Ag3Au3TaNbS8 (C222, orthorhombic)
functional: r2SCAN-L
harmonic average of the effective mass of holes over crystal directions: 0.682 m_e
excess enthalpy over a mechanical mixture of P-4m2 Ag6TaNbS8 and P-4m2 Au6TaNbS8: 2.172 meV/atom

ordered Cd0.75Zn0.25Te (Pm, monoclinic)
functional: GGA-PBEsol
harmonic average of the effective mass of holes over crystal directions: 0.178 m_e
polycrystalline shear modulus in the Voigt-Reuss-Hill approximation: 15.48 GPa
isotropic Young's modulus in the Voigt–Reuss–Hill (VRH) scheme: 41.44 GPa
Poisson's ratio ν_H in the Hill approximation: 0.339
polycrystalline longitudinal sound velocity: 3.299 km/s
aggregate shear-wave velocity V_S: 1.629 km/s

Sr2Ca2Mg2P2BiSb (Cm, monoclinic)
functional: OFR2
harmonic average of the effective mass of holes over crystal directions: 0.417 m_e

SrCa2As2 (P-3m1, trigonal)
functional: mBEEF
harmonic average of the effective mass of holes over crystal directions: 0.679 m_e